Simulation summary

With DFT-r2SCAN, we obtain for an O atom (neighbours Ga at 1.85 Å (which has 4 O), Zn at 1.92 Å (3 O), In at 2.05 Å (5 O), Zn at 2.49 Å (6 O); 2.87 Å from the defect) at an O vacancy holding one H (charge +1; as H on metal; the missing O was bonded to 1 In and 2 Zn; nearest metals Zn at 1.9 Å, Zn at 2.0 Å, In at 2.1 Å, In at 3.3 Å and Ga at 3.4 Å) in amorphous In-Ga-Zn-O (In:Ga:Zn = 3:1:2) (remark: not checked against measurements; a learned potential made the glass; without the cell's charged background, about 0.2 eV higher per unit of positive charge; with the core hole its sign may differ) an initial-state O 1s core-level binding energy shift relative to the O average in the defect-free film of 0.44 eV and an O 1s binding energy shift in the initial-state approximation, relative to the same atom without the defect of 0.30 eV.
With DFT-r2SCAN, we obtain for an O atom (bonded to 1 In and 3 Zn; 2.73 Å from the defect) at interstitial H (charge +1; as a hydroxyl; nearest metals Zn at 2.4 Å, Zn at 2.4 Å, Zn at 2.6 Å, In at 2.6 Å and In at 2.9 Å) in amorphous indium zinc oxide with an atomic In:Zn ratio of 1:3 (remark: not checked against measurements; a learned potential made the glass; without the cell's charged background, about 0.2 eV higher per unit of positive charge; with the core hole its sign may differ) an initial-state O 1s core-level binding energy shift relative to the O average in the defect-free film of 0.38 eV and an O 1s binding energy shift in the initial-state approximation, relative to the same atom without the defect of 0.04 eV.
With DFT-r2SCAN, we obtain for an O atom (bonded to 1 In and 3 Zn; 2.99 Å from the defect) at an O vacancy holding one H (charge +1; as H on metal; the missing O was bonded to 4 Zn; nearest metals Zn at 1.9 Å, Zn at 2.0 Å, Zn at 2.1 Å, Zn at 3.1 Å and Zn at 3.1 Å) in amorphous indium zinc oxide with an atomic In:Zn ratio of 1:5 (remark: not checked against measurements; a learned potential made the glass; without the cell's charged background, about 0.2 eV higher per unit of positive charge; with the core hole its sign may differ) an initial-state O 1s core-level binding energy shift relative to the O average in the defect-free film of 0.06 eV and an O 1s binding energy shift in the initial-state approximation, relative to the same atom without the defect of -0.10 eV.
With DFT-r2SCAN, we obtain for an O atom (bonded to 1 In and 2 Ga; to 1 In, 2 Ga and 1 Zn without the defect; 2.65 Å from the defect) at interstitial H (charge -1; as a hydroxyl; nearest metals Zn at 2.5 Å, Zn at 2.5 Å, Ga at 2.6 Å, Ga at 2.6 Å and Ga at 2.9 Å) in amorphous In-Ga-Zn-O (In:Ga:Zn = 1:2:1) (remark: not checked against measurements; a learned potential made the glass; metals trap two of the electrons, and in HSE06 such forms are almost never as stable as charge +1; includes a lasting rearrangement of the glass; without the cell's charged background, about 0.2 eV higher per unit of positive charge; with the core hole its sign may differ) an initial-state O 1s core-level binding energy shift relative to the O average in the defect-free film of 0.24 eV and an O 1s binding energy shift in the initial-state approximation, relative to the same atom without the defect of -0.21 eV.
With DFT-r2SCAN, we obtain for an O atom (bonded to 3 Ga; to 2 Ga without the defect; 3.46 Å from the defect) at an O vacancy holding two H (charge 0; as two H on metals; the missing O was bonded to 3 Ga; nearest metals Ga at 1.9 Å, Ga at 2.1 Å, Ga at 2.6 Å, Ga at 3.0 Å and Ga at 3.4 Å) in amorphous gallium zinc oxide with an atomic Ga:Zn ratio of 5:1 (remark: not checked against measurements; a learned potential made the glass; with the core hole its sign may differ) an initial-state O 1s core-level binding energy shift relative to the O average in the defect-free film of -0.39 eV and an O 1s binding energy shift in the initial-state approximation, relative to the same atom without the defect of 0.26 eV.
Calculations on an O atom (bonded to 2 In, 1 Ga and 1 Zn; 2.37 Å from the defect) at an O vacancy holding one H (charge -1; as H on metal; the missing O was bonded to 3 In and 1 Zn; nearest metals Zn at 1.7 Å, In at 1.9 Å, In at 2.0 Å, In at 2.4 Å and Ga at 3.7 Å) in amorphous In-Ga-Zn-O (In:Ga:Zn = 2:1:1) with DFT-r2SCAN (remark: not checked against measurements; a learned potential made the glass; it may ionize in a larger cell; metals trap two of the electrons, and in HSE06 such forms are almost never as stable as charge +1; without the cell's charged background, about 0.2 eV higher per unit of positive charge; with the core hole its sign may differ) yield an initial-state O 1s core-level binding energy shift relative to the O average in the defect-free film of 0.20 eV and an O 1s binding energy shift in the initial-state approximation, relative to the same atom without the defect of -0.19 eV.
Calculations on an O atom (bonded to 1 In, 1 Ga and 1 Zn; 3.04 Å from the defect) at interstitial H (charge +1; as a hydroxyl; nearest metals Zn at 2.4 Å, Ga at 2.6 Å, Zn at 2.6 Å, Zn at 2.7 Å and In at 2.8 Å) in amorphous In-Ga-Zn-O (In:Ga:Zn = 5:1:6) with DFT-r2SCAN (remark: not checked against measurements; a learned potential made the glass; without the cell's charged background, about 0.2 eV higher per unit of positive charge; with the core hole its sign may differ) yield an initial-state O 1s core-level binding energy shift relative to the O average in the defect-free film of 0.43 eV and an O 1s binding energy shift in the initial-state approximation, relative to the same atom without the defect of 0.17 eV.
Calculations on an O atom (bonded to 2 In and 2 Ga; 3.11 Å from the defect) at an O vacancy (charge +2; the missing O was bonded to 2 In and 2 Zn; nearest metals In at 1.8 Å, Zn at 2.0 Å, Zn at 2.3 Å, In at 3.0 Å and Ga at 3.3 Å) in amorphous In-Ga-Zn oxide (In:Ga:Zn = 2:3:1) with DFT-r2SCAN (remark: not checked against measurements; a learned potential made the glass; without the cell's charged background, about 0.2 eV higher per unit of positive charge; with the core hole its sign may differ) yield an initial-state O 1s core-level binding energy shift relative to the O average in the defect-free film of 0.22 eV and an O 1s binding energy shift in the initial-state approximation, relative to the same atom without the defect of -0.01 eV.
Calculations on an O atom (of a hydroxyl; neighbours Zn at 1.89 Å (which has 4 O), Zn at 1.98 Å (4 O); H at 0.970 Å; 0.97 Å from the defect) at interstitial H (charge -1; as a hydroxyl; nearest metals Zn at 2.4 Å, Zn at 2.4 Å, Zn at 2.6 Å, Zn at 2.7 Å and Zn at 3.2 Å) in amorphous Ga-Zn oxide (Ga:Zn = 1:1) with DFT-r2SCAN (remark: not checked against measurements; a learned potential made the glass; metals trap two of the electrons; includes a lasting rearrangement of the glass; without the cell's charged background, about 0.2 eV higher per unit of positive charge; with the core hole its sign may differ) yield an initial-state O 1s core-level binding energy shift relative to the O average in the defect-free film of 0.22 eV and an O 1s binding energy shift in the initial-state approximation, relative to the same atom without the defect of 0.63 eV.
Calculations on an O atom (bonded to 1 In, 1 Ga and 1 Zn; 2.67 Å from the defect) at an O vacancy holding one H (charge -1; as H on metal; the missing O was bonded to 3 Ga; nearest metals Ga at 1.6 Å, Ga at 1.7 Å, Ga at 2.1 Å, Ga at 3.4 Å and Ga at 3.5 Å) in amorphous In-Ga-Zn-O (In:Ga:Zn = 1:4:1) with DFT-r2SCAN (remark: not checked against measurements; a learned potential made the glass; metals trap two of the electrons, and in HSE06 such forms are almost never as stable as charge +1; without the cell's charged background, about 0.2 eV higher per unit of positive charge; with the core hole its sign may differ) yield an initial-state O 1s core-level binding energy shift relative to the O average in the defect-free film of -0.68 eV and an O 1s binding energy shift in the initial-state approximation, relative to the same atom without the defect of -0.14 eV.
Calculations on an O atom (bonded to 2 In and 1 Ga; 3.86 Å from the defect) at an O vacancy (charge +2; the missing O was bonded to 4 In; nearest metals In at 2.2 Å, In at 2.4 Å, In at 2.5 Å, In at 2.5 Å and In at 3.0 Å) in amorphous In-Ga-Zn-O (In:Ga:Zn = 3:2:1) with DFT-r2SCAN (remark: not checked against measurements; a learned potential made the glass; without the cell's charged background, about 0.2 eV higher per unit of positive charge; with the core hole its sign may differ) yield an initial-state O 1s core-level binding energy shift relative to the O average in the defect-free film of 0.09 eV and an O 1s binding energy shift in the initial-state approximation, relative to the same atom without the defect of -0.02 eV.
With DFT-r2SCAN, we obtain for an O atom (bonded to 1 Ga and 3 Zn; 2.49 Å from the defect) at interstitial H (charge -1; as H on metal; nearest metals In at 1.8 Å, In at 2.2 Å, Ga at 2.7 Å, Zn at 2.8 Å and Ga at 2.9 Å) in amorphous In-Ga-Zn-O (In:Ga:Zn = 2:1:2) (remark: not checked against measurements; a learned potential made the glass; usually not the lowest form at this charge; without the cell's charged background, about 0.2 eV higher per unit of positive charge; with the core hole its sign may differ) an initial-state O 1s core-level binding energy shift relative to the O average in the defect-free film of 0.45 eV and an O 1s binding energy shift in the initial-state approximation, relative to the same atom without the defect of -0.06 eV.
With DFT-r2SCAN, we obtain for an O atom (bonded to 3 Ga; 2.66 Å from the defect) at an O vacancy holding one H (charge -1; as H on metal; the missing O was bonded to 1 In and 2 Ga; nearest metals Ga at 1.6 Å, Ga at 2.0 Å, In at 2.2 Å, Ga at 3.3 Å and Ga at 3.3 Å) in amorphous indium gallium oxide with an atomic In:Ga ratio of 1:5 (remark: not checked against measurements; a learned potential made the glass; metals trap two of the electrons, and in HSE06 such forms are almost never as stable as charge +1; without the cell's charged background, about 0.2 eV higher per unit of positive charge; with the core hole its sign may differ) an initial-state O 1s core-level binding energy shift relative to the O average in the defect-free film of 0.13 eV and an O 1s binding energy shift in the initial-state approximation, relative to the same atom without the defect of -0.17 eV.
With DFT-r2SCAN, we obtain for an O atom (bonded to 3 Ga; 2.74 Å from the defect) at an O vacancy (charge +2; the missing O was bonded to 3 Ga; nearest metals Ga at 1.6 Å, Ga at 2.5 Å, Ga at 2.7 Å, Ga at 3.2 Å and Ga at 3.3 Å) in amorphous Ga2O3 (remark: not checked against measurements; a learned potential made the glass; without the cell's charged background, about 0.2 eV higher per unit of positive charge; with the core hole its sign may differ) an initial-state O 1s core-level binding energy shift relative to the O average in the defect-free film of 0.30 eV and an O 1s binding energy shift in the initial-state approximation, relative to the same atom without the defect of 0.26 eV.
With DFT-r2SCAN, we obtain for an O atom (bonded to 1 In and 3 Zn; 3.01 Å from the defect) at interstitial H (charge -1; as H on metal; nearest metals Zn at 1.6 Å, Zn at 1.7 Å, In at 2.9 Å, In at 2.9 Å and Zn at 3.0 Å) in amorphous In-Ga-Zn-O (In:Ga:Zn = 1:1:4) (remark: not checked against measurements; a learned potential made the glass; usually not the lowest form at this charge; without the cell's charged background, about 0.2 eV higher per unit of positive charge; with the core hole its sign may differ) an initial-state O 1s core-level binding energy shift relative to the O average in the defect-free film of 0.33 eV and an O 1s binding energy shift in the initial-state approximation, relative to the same atom without the defect of 0.04 eV.
Calculations on an O atom (bonded to 4 Zn; to 1 In and 4 Zn without the defect; 2.63 Å from the defect) at an O vacancy holding one H (charge -1; as H on metal; the missing O was bonded to 3 Zn; nearest metals Zn at 1.7 Å, Zn at 1.7 Å, Zn at 2.8 Å, Zn at 3.1 Å and In at 3.1 Å) in amorphous indium zinc oxide with an atomic In:Zn ratio of 1:2 with DFT-r2SCAN (remark: not checked against measurements; a learned potential made the glass; it may ionize in a larger cell; metals trap two of the electrons, and in HSE06 such forms are almost never as stable as charge +1; includes a lasting rearrangement of the glass; without the cell's charged background, about 0.2 eV higher per unit of positive charge; with the core hole its sign may differ) yield an initial-state O 1s core-level binding energy shift relative to the O average in the defect-free film of 0.12 eV and an O 1s binding energy shift in the initial-state approximation, relative to the same atom without the defect of 0.14 eV.
With DFT-r2SCAN, we obtain for an O atom (bonded to 3 In and 1 Ga; 3.66 Å from the defect) at two interstitial H from a split H2 (charge 0; as one H on metal and a hydroxyl; the metals nearest to either H are Zn at 1.9 Å, In at 1.9 Å, Ga at 2.4 Å, In at 2.5 Å and Zn at 3.2 Å) in amorphous InGaZnO4 of low density (4.75 g/cm³) (remark: not checked against measurements; a learned potential made the glass; with the core hole its sign may differ) an initial-state O 1s core-level binding energy shift relative to the O average in the defect-free film of -0.17 eV and an O 1s binding energy shift in the initial-state approximation, relative to the same atom without the defect of 0.17 eV.
Calculations on an O atom (bonded to 2 Ga and 1 Zn; 3.35 Å from the defect) at interstitial H (charge -1; as a hydroxyl; nearest metals Ga at 2.4 Å, Zn at 2.6 Å, Zn at 2.7 Å, Zn at 3.1 Å and Ga at 3.2 Å) in amorphous gallium zinc oxide with an atomic Ga:Zn ratio of 2:1 with DFT-r2SCAN (remark: not checked against measurements; a learned potential made the glass; metals trap two of the electrons; without the cell's charged background, about 0.2 eV higher per unit of positive charge; with the core hole its sign may differ) yield an initial-state O 1s core-level binding energy shift relative to the O average in the defect-free film of 0.12 eV and an O 1s binding energy shift in the initial-state approximation, relative to the same atom without the defect of -0.12 eV.
With DFT-r2SCAN, we obtain for an O atom (bonded to 3 In; 2.99 Å from the defect) at interstitial H (charge -1; as H on metal; nearest metals In at 1.7 Å, In at 3.1 Å, In at 3.1 Å, In at 3.2 Å and In at 3.5 Å) in amorphous In2O3 (remark: not checked against measurements; a learned potential made the glass; usually not the lowest form at this charge; includes a lasting rearrangement of the glass; without the cell's charged background, about 0.2 eV higher per unit of positive charge; with the core hole its sign may differ) an initial-state O 1s core-level binding energy shift relative to the O average in the defect-free film of -0.25 eV and an O 1s binding energy shift in the initial-state approximation, relative to the same atom without the defect of 0.00 eV.
Calculations on an O atom (bonded to 1 In and 3 Ga; 3.41 Å from the defect) at interstitial H (charge +1; as a hydroxyl; nearest metals Ga at 2.2 Å, Ga at 2.4 Å, Ga at 2.7 Å, Ga at 2.7 Å and Ga at 2.8 Å) in amorphous indium gallium oxide with an atomic In:Ga ratio of 1:2 with DFT-r2SCAN (remark: not checked against measurements; a learned potential made the glass; includes a lasting rearrangement of the glass; without the cell's charged background, about 0.2 eV higher per unit of positive charge; with the core hole its sign may differ) yield an initial-state O 1s core-level binding energy shift relative to the O average in the defect-free film of 0.74 eV and an O 1s binding energy shift in the initial-state approximation, relative to the same atom without the defect of 0.03 eV.
Calculations on an O atom (bonded to 1 In and 3 Zn; 3.10 Å from the defect) at interstitial H (charge +1; as a hydroxyl; nearest metals Zn at 2.5 Å, Zn at 2.5 Å, In at 2.6 Å, Zn at 2.9 Å and Zn at 2.9 Å) in amorphous indium zinc oxide with an atomic In:Zn ratio of 1:1 with DFT-r2SCAN (remark: not checked against measurements; a learned potential made the glass; without the cell's charged background, about 0.2 eV higher per unit of positive charge; with the core hole its sign may differ) yield an initial-state O 1s core-level binding energy shift relative to the O average in the defect-free film of -0.01 eV and an O 1s binding energy shift in the initial-state approximation, relative to the same atom without the defect of -0.02 eV.
Calculations on an O atom (bonded to 2 In and 1 Ga; 3.84 Å from the defect) at an O vacancy holding two H (charge +2; as one H on metal and a hydroxyl; the missing O was bonded to 2 In and 2 Ga; nearest metals Ga at 2.0 Å, In at 2.3 Å, Ga at 2.3 Å, In at 3.0 Å and In at 3.3 Å) in amorphous indium gallium oxide with an atomic In:Ga ratio of 1:1 with DFT-r2SCAN (remark: not checked against measurements; a learned potential made the glass; without the cell's charged background, about 0.2 eV higher per unit of positive charge; with the core hole its sign may differ) yield an initial-state O 1s core-level binding energy shift relative to the O average in the defect-free film of -0.50 eV and an O 1s binding energy shift in the initial-state approximation, relative to the same atom without the defect of 0.06 eV.
Calculations on an O atom (bonded to 3 In and 1 Zn; 2.97 Å from the defect) at an O vacancy holding one H (charge -1; as H on metal; the missing O was bonded to 3 In and 1 Zn; nearest metals In at 1.9 Å, In at 2.1 Å, In at 2.6 Å, Zn at 2.7 Å and In at 2.9 Å) in amorphous indium zinc oxide with an atomic In:Zn ratio of 2:1 with DFT-r2SCAN (remark: not checked against measurements; a learned potential made the glass; it may ionize in a larger cell; metals trap two of the electrons, and in HSE06 such forms are almost never as stable as charge +1; without the cell's charged background, about 0.2 eV higher per unit of positive charge; with the core hole its sign may differ) yield an initial-state O 1s core-level binding energy shift relative to the O average in the defect-free film of 0.04 eV and an O 1s binding energy shift in the initial-state approximation, relative to the same atom without the defect of 0.28 eV.
Calculations on an O atom (bonded to 2 Ga and 1 Zn; 3.05 Å from the defect) at interstitial H (charge +1; as a hydroxyl; nearest metals Zn at 2.4 Å, Ga at 2.5 Å, Zn at 2.6 Å, Ga at 2.6 Å and Zn at 2.8 Å) in amorphous gallium zinc oxide with an atomic Ga:Zn ratio of 1:5 with DFT-r2SCAN (remark: not checked against measurements; a learned potential made the glass; without the cell's charged background, about 0.2 eV higher per unit of positive charge; with the core hole its sign may differ) yield an initial-state O 1s core-level binding energy shift relative to the O average in the defect-free film of 0.78 eV and an O 1s binding energy shift in the initial-state approximation, relative to the same atom without the defect of 0.15 eV.
With DFT-r2SCAN, we obtain for an O atom (bonded to 3 In; 2.62 Å from the defect) at an O vacancy holding one H (charge +1; as H on metal; the missing O was bonded to 4 In; nearest metals In at 2.2 Å, In at 2.3 Å, In at 2.3 Å, In at 2.4 Å and In at 3.6 Å) in amorphous In-Ga oxide (In:Ga = 3:1) (remark: not checked against measurements; a learned potential made the glass; without the cell's charged background, about 0.2 eV higher per unit of positive charge; with the core hole its sign may differ) an initial-state O 1s core-level binding energy shift relative to the O average in the defect-free film of -0.35 eV and an O 1s binding energy shift in the initial-state approximation, relative to the same atom without the defect of 0.06 eV.
Calculations on an O atom (bonded to 3 In and 1 Zn; 3.77 Å from the defect) at an O vacancy (charge +2; the missing O was bonded to 1 In and 2 Zn; nearest metals Zn at 2.0 Å, Zn at 2.1 Å, In at 2.3 Å, Zn at 3.2 Å and In at 3.6 Å) in amorphous indium zinc oxide with an atomic In:Zn ratio of 5:1 with DFT-r2SCAN (remark: not checked against measurements; a learned potential made the glass; without the cell's charged background, about 0.2 eV higher per unit of positive charge; with the core hole its sign may differ) yield an initial-state O 1s core-level binding energy shift relative to the O average in the defect-free film of 0.23 eV and an O 1s binding energy shift in the initial-state approximation, relative to the same atom without the defect of -0.04 eV.
Calculations on an O atom (bonded to 3 In and 1 Ga; to 2 In and 1 Ga without the defect; 3.56 Å from the defect) at interstitial H (charge -1; as a hydroxyl; nearest metals Ga at 2.5 Å, In at 2.7 Å, In at 2.8 Å, In at 3.0 Å and In at 3.1 Å) in amorphous indium gallium oxide with an atomic In:Ga ratio of 2:1 with DFT-r2SCAN (remark: not checked against measurements; a learned potential made the glass; it may ionize in a larger cell; metals trap two of the electrons, and in HSE06 such forms are almost never as stable as charge +1; includes a lasting rearrangement of the glass; without the cell's charged background, about 0.2 eV higher per unit of positive charge; with the core hole its sign may differ) yield an initial-state O 1s core-level binding energy shift relative to the O average in the defect-free film of 0.17 eV and an O 1s binding energy shift in the initial-state approximation, relative to the same atom without the defect of 0.12 eV.
With DFT-r2SCAN, we obtain for an O atom (bonded to 1 In, 1 Ga and 2 Zn; 3.07 Å from the defect) at an O vacancy holding two H (charge +2; as one H on metal and a hydroxyl; the missing O was bonded to 2 In and 2 Zn; nearest metals Zn at 1.9 Å, In at 2.2 Å, In at 2.5 Å, Zn at 2.6 Å and Ga at 3.3 Å) in amorphous In-Ga-Zn-O (In:Ga:Zn = 1:1:2) (remark: not checked against measurements; a learned potential made the glass; without the cell's charged background, about 0.2 eV higher per unit of positive charge; with the core hole its sign may differ) an initial-state O 1s core-level binding energy shift relative to the O average in the defect-free film of 0.52 eV and an O 1s binding energy shift in the initial-state approximation, relative to the same atom without the defect of 0.22 eV.
Calculations on an O atom (bonded to 3 Zn; 4.00 Å from the defect) at an O vacancy with two H 3.6 and 3.9 Å away (charge +2; as one H on metal and a hydroxyl; the missing O was bonded to 1 In and 3 Zn; the metals nearest to the vacant site are Zn at 1.7 Å, Zn at 2.2 Å, Zn at 2.2 Å, In at 2.5 Å and Zn at 3.0 Å) in amorphous In-Ga-Zn oxide (In:Ga:Zn = 2:1:3) with DFT-r2SCAN (remark: not checked against measurements; a learned potential made the glass; without the cell's charged background, about 0.2 eV higher per unit of positive charge; with the core hole its sign may differ) yield an initial-state O 1s core-level binding energy shift relative to the O average in the defect-free film of -0.18 eV and an O 1s binding energy shift in the initial-state approximation, relative to the same atom without the defect of -0.03 eV.
Calculations on an O atom (bonded to 2 In and 1 Ga; 3.54 Å from the defect) at interstitial H (charge -1; as a hydroxyl; nearest metals In at 2.6 Å, In at 2.6 Å, In at 2.7 Å, In at 2.8 Å and In at 3.1 Å) in amorphous In-Ga-Zn-O (In:Ga:Zn = 10:1:1) with DFT-r2SCAN (remark: not checked against measurements; a learned potential made the glass; it may ionize in a larger cell; metals trap two of the electrons, and in HSE06 such forms are almost never as stable as charge +1; without the cell's charged background, about 0.2 eV higher per unit of positive charge; with the core hole its sign may differ) yield an initial-state O 1s core-level binding energy shift relative to the O average in the defect-free film of 0.32 eV and an O 1s binding energy shift in the initial-state approximation, relative to the same atom without the defect of 0.30 eV.
With DFT-r2SCAN, we obtain for an O atom (bonded to 3 In; 3.86 Å from the defect) at an O vacancy with one H 4.0 Å away (charge -1; as H on metal; the missing O was bonded to 4 In; the metals nearest to the vacant site are In at 1.7 Å, In at 1.9 Å, In at 2.0 Å, Zn at 3.7 Å and Ga at 3.8 Å) in amorphous In-Ga-Zn oxide (In:Ga:Zn = 4:1:1) (remark: not checked against measurements; a learned potential made the glass; metals trap two of the electrons, and in HSE06 such forms are almost never as stable as charge +1; without the cell's charged background, about 0.2 eV higher per unit of positive charge; with the core hole its sign may differ) an initial-state O 1s core-level binding energy shift relative to the O average in the defect-free film of -0.19 eV and an O 1s binding energy shift in the initial-state approximation, relative to the same atom without the defect of 0.05 eV.
With DFT-r2SCAN, we obtain for an O atom (bonded to 1 Ga and 2 Zn; 3.05 Å from the defect) at an O vacancy holding one H (charge +1; as H on metal; the missing O was bonded to 1 Ga and 2 Zn; nearest metals Ga at 1.8 Å, Zn at 1.9 Å, Zn at 2.6 Å, Zn at 3.4 Å and Ga at 3.4 Å) in amorphous gallium zinc oxide with an atomic Ga:Zn ratio of 1:2 (remark: not checked against measurements; a learned potential made the glass; without the cell's charged background, about 0.2 eV higher per unit of positive charge; with the core hole its sign may differ) an initial-state O 1s core-level binding energy shift relative to the O average in the defect-free film of 0.10 eV and an O 1s binding energy shift in the initial-state approximation, relative to the same atom without the defect of 0.13 eV.